First-principles data

r2SCAN gives orthorhombic Pa2CoB10 (Pbam) a net spin moment of 0.00 μ_B/atom.
r2SCAN+rVV10 gives tetragonal CaCdSi2As4 (I-4) a formation energy of -0.38 eV/atom.
r2SCAN predicts that CaSn2O5 (Cmcm) has a mass density of 5.20 g/cc, a formation energy with respect to competing phases of 96 meV/atom and an E_coh of 4.99 eV/atom.
isotropic Eliashberg theory in r2SCAN gives hexagonal BaNb3O6 (P-62m) (spin-orbit: if heavy) a T_c (iso. Eliashberg, r2SCAN, incl. any SOC correction) of 0.0 K.
r2SCAN+U predicts that cubic CdMn7In16O32 (P-43m) has a shear modulus of elasticity of 54 GPa and a Young's modulus of elasticity of 144 GPa.
r2SCAN predicts that FeZn3 (P63/mmc) has a net spin moment of 0.00 μ_B/atom.
r2SCAN gives tetragonal CaPt2Be2 (I4/mmm) a shear modulus of elasticity of 64 GPa and a Young's modulus of elasticity of 156 GPa.
r2SCAN predicts that monoclinic CaNd5P2S4 (C2/m) (remark: 4f moments left out) has a net spin moment of 0.00 μ_B/atom.
r2SCAN+U gives monoclinic TiWO5 (Cm) (remark: without LO-TO splitting) a maximum zone-center phonon frequency (no LO-TO splitting) of 894 cm-1.
Boltzmann equation in r2SCAN+rVV10 gives cinnabar HgTe (temperature: 300) a r2SCAN BTE mode-averaged phonon linewidth normalized by frequency at 300 K of 9.15 %.
DD-r2SCANH with spin-orbit coupling predicts that orthorhombic KNaTeS2 (Cmc21) has a difference between the lowest direct and fundamental band gaps (E_dir − E_g) in DD-r2SCANH of 0.08 eV.
AMSET without the carriers' screening of phonons (r2SCAN's bands fitted to HSE06's, with spin-orbit coupling) predicts that orthorhombic CsGaP2 (Cmme) has a μ_p at 900 K from AMSET of 4 cm² V⁻¹ s⁻¹, a peak thermoelectric power factor (PF) for holes calculated with AMSET at 900 K of 10.2 μW/(cm K²), an AMSET thermopower at 900 K for 10¹⁹ cm⁻³ hole doping of 504 μV K⁻¹, a ZT_max (p-type, T = 900 K, κ_ph assumed) of 0.59, a hole drift mobility along the second-best axis at T = 900 K from AMSET of 2 cm² V⁻¹ s⁻¹ and a polar optical phonon scattering rate of holes in the pure crystal at 900 K of 419.5 per ps.
r2SCAN gives a rhombohedral ScZr4Os5(11-20) slab (R-3m) a vacuum work function of 4.34 eV.
r2SCAN+rVV10 predicts that Na9CoGe6O18 (R3) (no spin) has a mass density of 3.95 g/cc and an E_coh of 4.53 eV/atom.
r2SCAN predicts that macedonite (PbTiO3) has a max. k_t² of 50.2 %, a d_33,max of 105.3 pC/N, a maximum longitudinal piezoelectric constant e_33 of 3.67 C/m2, a largest thin-film transverse piezoelectric coefficient e31,f of 2.62 C/m2, a maximum piezoelectric voltage constant g_33 of 282.7 mV m/N and a highest thin-film figure of merit for energy harvesting (e31,f²/ε) of 18.6 GPa.
HSE06 gives GeMoO4 (Cmmm) a calculated energy band gap of 1.44 eV.
r2SCAN predicts that Mg4Cu20CdZn15 (R-3m) has a net spin moment of 0.00 μ_B/atom.
r2SCAN+rVV10 gives an orthorhombic Y2HfS5(001) slab (Pnma) a surface energy per unit area of 0.70 J/m2.
the Boltzmann equation for a metal (r2SCAN, scaled by Ziman's formula, with PBEsol's spin-orbit correction) gives hexagonal HfTi2AlB8 (P6/mmm) (spin-orbit: if heavy) a phonon-limited resistivity at 77 K from the Ziman formula (r2SCAN, including any spin-orbit correction) of 0.51 μΩ·cm.
r2SCAN+rVV10 gives Mg2PtAu (Fm-3m) an average volume per atom of 16.2 Å³/atom.
HSE06 predicts that kesterite Ag2ZnSiSe4 has a calculated E_g (direct) of 1.98 eV.
r2SCAN gives Li3Sm3Te2O12 (Ia-3d) a phononic thermal conductivity κ_ph parallel to the crystallographic a axis at 300 K from the BTE at the r2SCAN level of 6.30 W/(m·K), a lattice thermal conductivity along the b axis at 300 K (BTE, r2SCAN) of 6.30 W/(m·K), a r2SCAN BTE lattice thermal conductivity along c at 300 K of 6.30 W/(m·K), a r2SCAN BTE mean free path Λ_50 at 50% thermal conductivity accumulation at 300 K of 138.8 nm, a lattice contribution to the thermal conductivity at 300 K (directional average, single isotope per element, r2SCAN + BTE) of 6.86 W/(m·K) and a 4ph scattering rate Γ_4ph normalised by the total rate for heat-carrying modes at 300 K (BTE with r2SCAN force constants) of 3.2 %.
r2SCAN predicts that tetragonal HgCdI4 (I-4) has a compression modulus of 8 GPa.
Boltzmann equation in PET-MAD, on a structure that the potential relaxed and DFT didn't gives tetragonal MgGeTeO6 (P42nm) (temperature: 300) an average lattice thermal conductivity at 300 K from the Boltzmann transport equation with a machine-learned potential of 24.04 W/(m·K), a largest eigenvalue of the κ_l tensor at 300 K (MLIP + BTE) of 27.66 W/(m·K), a Boltzmann-transport lattice thermal conductivity κ_l along the poorest-conducting direction at 300 K from a machine-learned force field of 22.23 W/(m·K), a ratio of largest to smallest principal lattice thermal conductivity at 300 K from the phonon Boltzmann equation with a machine-learnt potential of 1.24, an orientation-averaged phonon thermal conductivity at 300 K excluding phonon-isotope scattering (BTE with MLIP force constants) of 24.84 W/(m·K) and a phonon ⟨Γ/ω⟩ at 300 K (MLIP, BTE) of 0.84 %.